First-principles data

Crystal, Space group, System, Theory, Remark, Result
TiAg2Cs2S4, P42/mcm, "niobium substituting for titanium (Nb_Ti), site fraction 1/4", SevenNet-0+D3(BJ) (machine-learned potential), -, ΔE_sub 1.1 eV
Ga8Pt6Si, R-3, "(0001) face, t_film = 10.5 Å", HSE12s, doubtful: it includes the strain energy of another functional's geometry, specific surface energy 1.2 J/m^2
ZnMgSr, P-6m2, "(11-20) face, t_film = 4.8 Å", HSE06, doubtful, DOS near EF (about ±0.2 eV) 0.757 states/eV per atom
ullmannite-type IrSbSe, -, "(001) face, t_film = 9.3 Å", r2SCAN, -, specific surface energy 1.2 J/m^2
ZnSnMg2O4, Pm, "bismuth substituting for tin (Bi_Sn), site fraction 1/4", r2SCAN, -, lattice parameter a 5.595 Å; b 3.269 Å; length of lattice vector c 5.909 Å; average distance from the dopant site to its 4 nearest neighbors 2.326 Å; relative change in volume per atom 0.427 %
Ni8Te, I4/mmm, "(001) face, t_film = 3.6 Å", SevenNet-0 (machine-learned potential), -, specific surface energy 1.7 J/m^2
W3Ta2C5, Amm2, "neutral carbon vacancy defect (Vac_C) (site 3 of 3), 30-site supercell", r2SCAN, -, DOS near EF (about ±0.4 eV) 0.419 states/eV per atom
La6NO5, C2/m, -, r2SCAN, -, DOS near EF (about ±0.4 eV) 0.426 states/eV per atom
AgScTe2, R3m, "neutral silver vacancy defect (Vac_Ag), 28-site supercell", r²SCAN+rVV10, -, calculated largest eigenvalue gap in the neighborhood of the Fermi level 0.584 eV; calculated energy gap between occupied and unoccupied states 0.000 eV
Au9MnTaHf, I4/mmm, -, r2SCAN, -, volume 18 Å^3/atom
ScGdO3, P21/m, -, r2SCAN, -, net magnetic moment μ 1.4 Bohr magnetons per atom
RhTa, P4/nmm, "(001) face, t_film = 11.9 Å", PBEsol+SOC, -, work function 3.7 eV
Rh12Ce4Si, Im-3m, "neutral cerium vacancy defect (Vac_Ce), 34-site supercell", N12, -, DOS near EF (about ±0.4 eV) 1.282 states/eV per atom
Al4RhIr, C2/m, -, MACE-MPA-0 (machine-learned potential), -, bulk modulus 175 GPa
RhKCs2Cl6, Fm-3m, -, PBEsol, -, heat of formation -1.5 eV per atom
PtNbSe2Te2, -, two-dimensional (2D) nanosheet, LDA, -, DOS near EF (about ±0.4 eV) 0.497 states/eV per atom